Computed values

PBEsol gives a neutral As-site vacancy in AsIn4Sb3 [P-43m] (periodic cell with 32 atoms) (remark: doubtful) a net spin magnetisation per cell of 0.000 μ_B and a largest local spin magnetic moment μ_spin of 0.000 μ_B. PBE gives a neutral O vacancy (next to 3 Mg and 1 Ti) in inverse spinel Mg2TiO4 [Imma] (28-atom cell) a mean outward NN displacement Δr around the defect of 0.121 Å and a maximum atomic displacement in the host lattice of 0.185 Å. PBEsol gives GeO4Sn [Cmmm] a calculated band gap of 0.96 eV. HSE06@PBE predicts that the (0 1 0) O4SiSn surface [Cmmm] (film thickness 12.9 Å) has an electron affinity of 5.35 eV. HSE06 predicts that the (001) surface of CsGaS2-mC16 [C2/c] (8.3 Å film) has an ionization energy of 5.94 eV. HSE06@PBE predicts that the (1 1 0) rock-salt ClNa surface (film thickness 4.0 Å) has a calculated band gap of 5.77 eV. In the lab, bulk ClNa (Fm-3m) shows a band gap of 8.97 eV. PBEsol gives a neutral N vacancy (next to 1 In and 5 Y) in Y2InN3 [I4/mmm] (30-atom cell) (remark: doubtful) a net spin magnetisation per cell of 0.292 μ_B and a largest local spin magnetic moment μ_spin of 0.036 μ_B. PBEsol gives Ag substituting for Pt in PtNiSi2 [P4mm] (1 in 8) an energy of substitution of 2.33 eV. PBEsol gives the (11-20) AsGa3Sb2 surface [P3m1] (film thickness 4.2 Å) a mean distance to the closest neighbouring atom of 2.515 Å, a film thickness (nucleus to nucleus) of 2.865 Å and a closest atom–atom distance of 2.419 Å. LDA gives a sheet of 3R-MoSSe [R3m] (1-layer-thick film) a cleavage energy Ecl of 0.34 J/m2. MACE-MPA-0 (machine-learned potential) predicts that Pb2AlTaO6 (lead aluminum tantalum oxide) [Fm-3m] has a bulk modulus B0 of 166 GPa. SevenNet-0 (machine-learned potential) predicts that AlO6PbScSn [R3] has a ΔEf of -2.29 eV atom⁻¹. PET-MAD-S 1.6 (machine-learned potential) predicts that As on the Ge site in ThRu2Ge2 (thorium ruthenium germanide) [I4/mmm] (1-in-10 replacement) has an energy of substitution of -0.30 eV. SevenNet-0 (machine-learned potential) gives the (0 0 1) MnP-type GePd surface [Pnma] (film thickness 6.2 Å) (remark: doubtful) a surface energy per unit area of 0.71 J/m2. PBEsol gives PtPdTe4 (platinum palladium telluride) [P21/c] a bulk modulus B0 of 98 GPa. PBE gives N substituting for O (site 1 of 4) in CdZnSnO4 [Pmc21] (6.25% N) a calculated energy of the lowest unoccupied state relative to the highest occupied state of 0.000 eV. PBE+D3(BJ) predicts that YTe3 [Cmcm] has a unit cell dimension a of 4.290 Å, a b of 25.19 Å, a unit-cell parameter c of 4.261 Å, a ρ_calc of 6.805 g/cm^3, a mean distance to the closest neighbouring atom of 3.091 Å and an average spacing between adjacent layers of 12.59 Å. SevenNet-0+D3(BJ) (machine-learned potential) gives LaNaOSe [R3m] a ΔEf of -2.21 eV atom⁻¹. PBE predicts that a neutral Ge-on-Si antisite (next to 3 C and 1 Ge) in CGe2Si3 [P3m1] (24-atom simulation cell, with respect to the elemental phases) (remark: doubtful: it includes the strain energy of another functional's geometry) has a formation energy of 0.12 eV. PBE predicts that intermetallic CdAl7 [P2/m] has a DOS within ~0.4 eV of EF of 0.412 states/eV per atom, a GH of 17.55 GPa and a VRH Young's modulus of 48.52 GPa. AM05 predicts that LiN2NaO6 [R-3] (remark: doubtful: it includes the strain energy of another functional's geometry) has a ΔEf of -1.00 eV atom⁻¹. HSE06 predicts that Zn on the B site in BF4Rb [Cmcm] (1-in-6 replacement) has a calculated largest spacing between adjacent energy levels near the Fermi level of 6.469 eV, a calculated energy of the lowest unoccupied state relative to the highest occupied state of 2.455 eV, a net spin magnetisation per cell of 1 μ_B and a largest local spin magnetic moment μ_spin of 0.279 μ_B. HSE06@PBE gives the (0 0 1) α-cristobalite O2Si surface [P41212] (film thickness 7.1 Å) an electron affinity of 4.18 eV. Measurements on O2Si (amorphous) find an electron affinity of 0.9 eV (298 K). PBEsol gives Pb on the Sn site (next to 6 Au) in intermetallic Au5InSn6 [C2/m] (doped with 8.33% lead) a DOS within ~0.4 eV of EF of 0.397 states/eV per atom.